Computed values

Boltzmann equation in r²SCAN+U predicts that CaCoZr(PO4)3 (R3c) has a relative contribution of phonon coherences to the lattice thermal conductivity at 300 K (BTE, r2SCAN+U) of 49.08 % and a mean relative phonon linewidth at 300 K (BTE, r2SCAN+U) of 5.17 %.